When zircon-type O4PSc (I41/amd) ((001) plane strained biaxially by -0.5%) is calculated with rSCAN, the theoretical Eg (direct) is 5.508 eV.